Calculated properties

Within DFT (r2SCAN), tetragonal BaPd₄In₄ (I4/m) is found to have a ⟨q_Bader⟩(Ba) of 1.41 e, a ⟨q_Bader⟩(Pd) of -0.78 e and a ⟨q_Bader⟩(In) of 0.42 e.
orthorhombic HfTiAs₂Te₂ (Imm2) was studied in DFT (r2SCAN), where its ⟨q_Bader⟩(Hf) equals 1.68 e, its ⟨q_Bader⟩(Ti) equals 1.44 e, its ⟨q_Bader⟩(As) equals -0.84 e and its ⟨q_Bader⟩(Te) equals -0.72 e.
tetragonal NdPS₄ (I4₁/acd) was studied in DFT (r2SCAN), where its ⟨q_Bader⟩(Nd) equals 2.01 e, its ⟨q_Bader⟩(P) equals 1.64 e and its ⟨q_Bader⟩(S) equals -0.91 e.
Sr3La4O9 (Cc) was studied in DFT (r2SCAN), where its ⟨q_Bader⟩(Sr) equals 1.57 e, its ⟨q_Bader⟩(La) equals 2.04 e and its ⟨q_Bader⟩(O) equals -1.43 e.
Within DFT (r2SCAN), Hf2BiP (R3m) is found to have a ⟨q_Bader⟩(Hf) of 1.57 e, a ⟨q_Bader⟩(Bi) of -1.14 e and a ⟨q_Bader⟩(P) of -2.01 e.
Within DFT (r2SCAN), monoclinic Sr₂AgGaN (P2₁/m) is found to have a ⟨q_Bader⟩(Sr) of 1.39 e, a ⟨q_Bader⟩(Ag) of -1.12 e, a ⟨q_Bader⟩(Ga) of 0.17 e and a ⟨q_Bader⟩(N) of -1.82 e.
Within DFT (r2SCAN), orthorhombic Zr₃O₃N₂ (Cmcm) is found to have a ⟨q_Bader⟩(Zr) of 2.54 e, a ⟨q_Bader⟩(O) of -1.37 e and a ⟨q_Bader⟩(N) of -1.75 e.
Cu3Au-type PtCu₃ was studied in DFT (r2SCAN), where its ⟨q_Bader⟩(Pt) equals -0.69 e and its ⟨q_Bader⟩(Cu) equals 0.23 e.
tetragonal Hf₂PdPt₃ (P4mm) was studied in DFT (r2SCAN), where its ⟨q_Bader⟩(Hf) equals 1.91 e, its ⟨q_Bader⟩(Pd) equals -0.66 e and its ⟨q_Bader⟩(Pt) equals -1.05 e.
Within r2SCAN+rVV10, Y6Rh2AuTe3 (C2/m) is found to have a ⟨q_Bader⟩(Y) of 1.70 e, a ⟨q_Bader⟩(Rh) of -2.17 e, a ⟨q_Bader⟩(Au) of -1.72 e and a ⟨q_Bader⟩(Te) of -1.39 e.
cubic HfB₁₂ (Fm3̄m) was studied in DFT (r2SCAN), where its ⟨q_Bader⟩(Hf) equals 2.08 e and its ⟨q_Bader⟩(B) equals -0.17 e.
Na4Ga3Si3O12Br (P-43n) was studied in DFT (r2SCAN), where its ⟨q_Bader⟩(Na) equals 0.89 e, its ⟨q_Bader⟩(Ga) equals 2.00 e, its ⟨q_Bader⟩(Si) equals 3.33 e, its ⟨q_Bader⟩(O) equals -1.56 e and its ⟨q_Bader⟩(Br) equals -0.86 e.
orthorhombic CoPa₂ZrS₅ (Cmc2₁) was studied in DFT (r2SCAN), where its ⟨q_Bader⟩(Co) equals 0.18 e, its ⟨q_Bader⟩(Pa) equals 1.98 e, its ⟨q_Bader⟩(Zr) equals 1.88 e and its ⟨q_Bader⟩(S) equals -1.20 e.
Within DFT (r2SCAN), monoclinic CoNiSb₆ (C2/m) is found to have a ⟨q_Bader⟩(Co) of -0.23 e, a ⟨q_Bader⟩(Ni) of -0.25 e and a ⟨q_Bader⟩(Sb) of 0.08 e.
Within r2SCAN+rVV10, C2H2CdClN3 (C2/c) is found to have a ⟨q_Bader⟩(Cd) of 1.27 e, a ⟨q_Bader⟩(C) of 0.46 e, a ⟨q_Bader⟩(N) of -0.59 e, a ⟨q_Bader⟩(H) of 0.13 e and a ⟨q_Bader⟩(Cl) of -0.67 e.
monoclinic Ge(BF₄)₂ (C2/m) was studied in r2SCAN+rVV10, where its ⟨q_Bader⟩(Ge) equals 1.65 e, its ⟨q_Bader⟩(B) equals 2.52 e and its ⟨q_Bader⟩(F) equals -0.84 e.
trigonal CsAgAl₂Cl₈ (P3̄) was studied in r2SCAN+rVV10, where its ⟨q_Bader⟩(Cs) equals 0.89 e, its ⟨q_Bader⟩(Ag) equals 0.66 e, its ⟨q_Bader⟩(Al) equals 2.46 e and its ⟨q_Bader⟩(Cl) equals -0.81 e.
Within DFT (r2SCAN), Ca3LaMg8 (R3m) is found to have a ⟨q_Bader⟩(Ca) of 1.25 e, a ⟨q_Bader⟩(La) of 0.78 e and a ⟨q_Bader⟩(Mg) of -0.57 e.
monoclinic Sn₃Te₃Se (P2₁/m) was studied in r2SCAN+rVV10, where its ⟨q_Bader⟩(Sn) equals 0.80 e, its ⟨q_Bader⟩(Te) equals -0.52 e and its ⟨q_Bader⟩(Se) equals -0.85 e.
rhombohedral MnCo₂Al₄ (R3̄m) was studied in DFT (r2SCAN), where its ⟨q_Bader⟩(Mn) equals -0.12 e, its ⟨q_Bader⟩(Co) equals -3.15 e and its ⟨q_Bader⟩(Al) equals 1.60 e.
Within r2SCAN+U, CuMnFeO4 (P4122) is found to have a ⟨q_Bader⟩(Cu) of 0.87 e, a ⟨q_Bader⟩(Mn) of 1.95 e, a ⟨q_Bader⟩(Fe) of 1.89 e and a ⟨q_Bader⟩(O) of -1.18 e.
Within DFT (r2SCAN), orthorhombic Hf₃NbB₄ (Amm2) is found to have a ⟨q_Bader⟩(Hf) of 1.43 e, a ⟨q_Bader⟩(Nb) of 0.79 e and a ⟨q_Bader⟩(B) of -1.27 e.
cubic K₂NaCoH₆ (Fm3̄m) was studied in DFT (r2SCAN), where its ⟨q_Bader⟩(K) equals 0.78 e, its ⟨q_Bader⟩(Na) equals 0.84 e, its ⟨q_Bader⟩(Co) equals 0.52 e and its ⟨q_Bader⟩(H) equals -0.49 e.
monoclinic C₄H₁₂CuN₂O₆ (C2/c) was studied in r2SCAN+rVV10, where its ⟨q_Bader⟩(N) equals -1.18 e, its ⟨q_Bader⟩(H) equals 0.35 e, its ⟨q_Bader⟩(Cu) equals 1.18 e, its ⟨q_Bader⟩(C) equals 1.11 e and its ⟨q_Bader⟩(O) equals -1.24 e.